Simulation summary

When Mg4Mn4Si3Ge (space group I4mm) is calculated with TM (remark: not the ground state; doubtful: the cell isn't fully relaxed), the average DOS within approximately ±0.4 eV of the Fermi level is 0.520 states/eV per atom, the electron spin polarization in an energy window around E$_{F}$ is -16.67 % and the maximum spin magnetic moment on a single atom is 2.100 μ_B.
We ran r2SCAN meta-GGA on orthorhombic Sr$_{4}$AgAu$_{3}$P$_{2}$Sb$_{2}$ (space group Imm2) and found that its average DOS within approximately ±0.4 eV of the Fermi level is 0.127 states/eV per atom, its max. Γ phonon freq. (computed cell) is 235.2 cm⁻¹ and its energy relative to the composition-weighted average of Sr$_{2}$Ag$_{2}$PSb and Sr$_{2}$Au$_{2}$PSb in their P$\bar{6}$m2 forms is 5.258 meV per atom.
We ran DFT-LDA on MoTi5N6 (space group P4/mmm) (on the lattice of ZrTi5N6) and found that its average DOS within approximately ±0.4 eV of the Fermi level is 0.516 states/eV per atom.
We ran HSE06 hybrid DFT on trigonal Pd-In-Sn compound Pd$_{9}$In$_{2}$Sn (space group P$\bar{3}$m1) and found that its average DOS within approximately ±0.4 eV of the Fermi level is 0.446 states/eV per atom, its max. Γ phonon freq. (computed cell) is 195.8 cm⁻¹ and its energy relative to the composition-weighted average of Pd$_{3}$Sn and Pd$_{3}$In in their Pm$\bar{3}$m forms is -1.068 meV per atom.
When cubic yttrium tin antimonide (Y$_{3}$SnSb$_{4}$) (space group Pm$\bar{3}$m) is calculated with r2SCAN meta-GGA, the average DOS within approximately ±0.4 eV of the Fermi level is 0.278 states/eV per atom.
When Ba4ZnCd3Sn4 (space group Imm2) is calculated with SOGGA, the average DOS within approximately ±0.4 eV of the Fermi level is 0.388 states/eV per atom.
When monoclinic palladium indium fluoride (Pd$_{2}$InF$_{8}$) (space group C2/m) is calculated with r²SCAN+rVV10, the average DOS within approximately ±0.4 eV of the Fermi level is 0.216 states/eV per atom.
When rhombohedral nickel palladium platinum antimonide (Ni$_{2}$PdPt$_{3}$Sb$_{6}$) (space group R$\bar{3}$) is calculated with LDA (VWN), the average DOS within approximately ±0.4 eV of the Fermi level is 0.533 states/eV per atom.
When monoclinic ZrPtSTeSe$_{2}$ (space group Cm) is calculated with r²SCAN+D3(BJ), the average DOS within approximately ±0.4 eV of the Fermi level is 0.136 states/eV per atom and the energy relative to the composition-weighted average of ZrPtSSe$_{3}$ and ZrPtSTe$_{3}$ in their Pm forms is 22.04 meV per atom.
When orthorhombic Zr-Ta-Pd-Zn compound ZrTa$_{2}$Pd$_{3}$Zn$_{6}$ (space group Imm2) is calculated with HISS, the average DOS within approximately ±0.4 eV of the Fermi level is 0.233 states/eV per atom.
When orthorhombic AgPSe (space group Pnma) is calculated with r2SCAN meta-GGA, the average DOS within approximately ±0.4 eV of the Fermi level is 0.117 states/eV per atom.
When monoclinic Zr-Sc-Rh compound ZrScRh$_{10}$ (space group C2/m) (uniaxial strain ε = -2.25% along [100]) is calculated with HSE06 hybrid DFT, the average DOS within approximately ±0.4 eV of the Fermi level is 0.749 states/eV per atom, the strain-induced change in total energy is 5.145 meV per atom and the uniaxial stress σ (positive in tension) is -4.915 GPa.